- a-Si3N4 with 4.3 NH2 sites and 4.3 NH sites per nm² of surface, surface Si atom (bonded to 4 N, and to O of the adsorbate; 1.7 Å below the adsorbate-free surface's top heavy atom) beside intact adsorbed Hf(OMe)4, coverage 0.86 per nm²: r2SCAN+rVV10 (remark: one small patch, and a learned potential made the glass; the surface is metastable, as it has a lower form) shortest bond length Si-N 1.76 Å, longest bond length Si-N 1.88 Å, bond length Si-O (to the adsorbate) 1.83 Å